Simulation summary

formula, symmetry, method, remark, surface energy γ [J m-2]
(010)-oriented KPdNb7O19 surface, Pc, r2SCAN, -, 0.95
(100)-oriented AcRhSi3 surface, I4mm, r2SCAN, -, 1.14
(0001)-oriented BiSbSiO6 surface, P312, r2SCAN, may be polar, 2.50
(21-31)-oriented Sc2Co3Ga surface, R-3m, r2SCAN, -, 1.99